Simulation summary

Q: What does PBEsol on rescaled r2SCAN geometries give for the Br interstitial in RuSi (No. 221) (under 1 bar each of HBr and H2, if no compound forms) (remark: not checked against measurements; the small cell strains the interstitial, raising its energy)?
A: The log10 of the bromine solubility (atoms per host atom) at 100 °C is -151.3, the log10 of the bromine solubility (atoms per host atom) at 400 °C is -85.7 and the log10 of the bromine solubility (atoms per host atom) at 800 °C is -55.2.

Q: What does PBEsol on rescaled r2SCAN geometries give for the Br interstitial in Pd (No. 225) (under 1 bar each of HBr and H2, if no compound forms) (remark: not checked against measurements; run without spin, though r2SCAN would give the crystal moments; the small cell strains the interstitial, raising its energy)?
A: The log10 of the bromine solubility (atoms per host atom) at 100 °C is -69.7, the log10 of the bromine solubility (atoms per host atom) at 400 °C is -41.1 and the log10 of the bromine solubility (atoms per host atom) at 800 °C is -27.8.